Computed values

When FeCoB2 (space group Pbcm) (2 + 2 superlattice) is calculated with PBE (remark: not the ground state), the calculated band gap is 0.0 eV.